Task: estimate the transition-state theory on rev-vdW-DF2//r2SCAN+rVV10 result for the reaction HfCl4 → HfCl3* + Cl* at a full inhibitor layer of octylphosphonic acid (bound by OctPO3H2 + OH* → PC8H17O3* + H* + H2O; 5.0 per nm²) on a-HfO2 (6.7 OH/nm²) (10 Pa gas pressure, 1.19 nm² cell) (remark: not checked against measurements; from a constrained structure, not a true saddle; one patch of a glass that a learned potential made; the final products' energy is unknown; the reference layer relaxed to a lower form; with estimated vibrations).
Answer: log10 of the net rate per site in s⁻¹, ignoring competing reactions (150 °C) -45.0, log10 of the net rate per site in s⁻¹, ignoring competing reactions (250 °C) -36.7 and log10 of the net rate per site in s⁻¹, ignoring competing reactions (350 °C) -31.1